Simulation summary

| compound | case | theory | remark | result |
|---|---|---|---|---|
| the gas-phase ion-pair formation e⁻ + AlF2I → AlF2⁺ + I⁻ + e⁻ | - | CCSD(T)//ωB97X-D3(BJ) | not checked against measurements | thermochemical threshold E$_{th}$(0 K) 9.14 eV |
| LaF3(0001) | ligand transfer F* + Sn(acac)2 → acac* + SnF(acac), which hands acac to a top La atom (originally bonded to 9 F), 1.33 nm² cell | HSE06-D3(BJ)//r2SCAN+rVV10 | r2SCAN+rVV10 missed its lab check on barriers; a higher saddle may lie on the way; a lower path may exist; the saddle covers only a later part of the step | activation barrier relative to the adsorbed state 0.61 eV; energy of the transition state relative to the isolated reactants -1.00 eV |